Calculated properties

formula	space group	method	result
ordered MgSe0.5S0.5	#115	r²SCAN+rVV10	density 2.74 g/cm³; energy above competing phases 48 meV/atom; cohesive energy 3.89 eV/atom
BaCuScSe3	Cmcm	DFT (r2SCAN)	energy of formation -1.7 eV per atom
In2SnSe	#122	DFT (r2SCAN)	volume 33 Å³ per atom
strontium selenate (001)	#60	DFT (r2SCAN)	ionization potential 7.6 eV